Calculated properties

* SnFe3Ge in R3m, no. 160: DFT (PBE) electronic density of states near the Fermi level (within about 0.2 eV) 0.541 states/eV per atom, spin polarization around the Fermi energy 16.62 %, max. atomic spin moment m_s 2.143 μ_B
* Ni6ScAsP3 in P-6m2, no. 187, [0001] axis strained uniaxially by +1.2%: rev-vdW-DF2 atomic volume 12.5 Å³/atom
* Ba2TiTaO6 in P4/mmm: hybrid DFT (HSE06) max. atomic spin moment m_s 0.206 μ_B
* Al2YLaO6 in R32, no. 155, +1.2% equibiaxial strain in (0001): DFT (PBEsol) calculated band-gap energy 4.48 eV
* FeRuBi2O6 in R3, no. 146, +2.4% equibiaxial strain in (0001): DFT (PBE) (remark: not the ground state) atomic volume 13.0 Å³/atom
* Zr2SnSr3O9 in Cmmm, no. 65, P = 12 GPa: HSE06@PBE calculated E_g (direct) 6.175 eV
* Co7Ge4 in P-6m2: DFT (LDA) electronic density of states near the Fermi level (within about 0.4 eV) 1.136 states/eV per atom, spin polarization around the Fermi energy -17.97 %, max. atomic spin moment m_s 0.673 μ_B
* SnAuCuPd in Pmm2, no. 25: DFT (PBEsol) ρ 12.61 g/cm³, mean distance to the closest neighbouring atom 2.743 Å, unit-cell parameter a 4.491 Å, length of lattice vector b 5.927 Å, unit-cell parameter c 4.804 Å, ⟨d⟩ from the Au site to its 12 NNs 2.842 Å
* Hf3Sr2BaO9 in P-3m1, no. 164: DFT (r2SCAN) (remark: doubtful) hole eff. mass (directional harmonic avg.) 1.248 m_e
* ordered Ba0.5Sr0.5ZrO3 in Pmm2, no. 25: DFT (PBE) (remark: doubtful) hole eff. mass (directional harmonic avg.) 1.333 m_e
* Ni6PdFe in P4/mmm, no. 123: DFT (r2SCAN) magnetic moment 0.95 μ_B/atom
* Ta2ScYO8 in P2, no. 3, +1% equibiaxial strain in (001): DFT (LDA) conduction-band effective mass 1.78 m_e
* ordered Sc0.6Ga0.4N in C2/m, no. 12, -2.25% equibiaxial strain in (100): DFT (PBEsol) calculated E_g (direct) 1.242 eV
* Y2Sc3GaN6 in P3m1: revPBE calculated band-gap energy 0.32 eV
* Cd3Nb in Pm-3m, no. 221: MACE-MPA-0 (machine-learned potential) shear modulus (VRH average) 53.17 GPa, isotropic Young's modulus in the Voigt–Reuss–Hill (VRH) scheme 136.0 GPa, elastic stiffness c11 141.2 GPa, elastic stiffness c12 83.24 GPa, elastic stiffness c44 79.78 GPa, Voigt-Reuss-Hill Poisson ratio ν_VRH 0.279
* AlTiLaScO6 in R3, no. 146: SevenNet-l3i5 (machine-learned potential) frequency of the lowest Γ-point optical mode (negative values denote imaginary frequencies) 114.7 cm^-1